Simulation summary

Formula & Functional & Remark & Hole barrier [eV] \\
\hline
a-Ti0.9Nb0.1O1.25N0.53 on top of gallium nitride & r2SCAN with hybrid band edges & a learned potential made the glass & -0.071 \\
crystalline Nb3MoN4 on top of a-ZrO2, with 4.5 O/nm² at the interface & r2SCAN with HSE06 band edges & a learned potential made the glass; doubtful & 3.244 \\